| Formula | Case | Theory | Remark | 17O isotropic hyperfine interaction at the main spin-bearing atom, charge state -1 [MHz] |
|---|---|---|---|---|
| interstitial O near the monoclinic HfO2(001)/amorphous SiO2 interface | d = 5.4 Å from interface 2 into a-SiO2, bonding: 2 Si (q = 0), 2 Si (q = -2) | HSE | one site in one model; the defect moves or rebonds away from this site; this method missed its lab check | -56.6 |